Simulation summary

crystal & symmetry & case & method & electron work function [eV] \\
\hline
Mn2Fe3 & C2/c & (010) surface & r2SCAN meta-GGA & 4.05 \\
Ni3Cu & I4/mmm & (111) surface & r2SCAN meta-GGA & 4.60 \\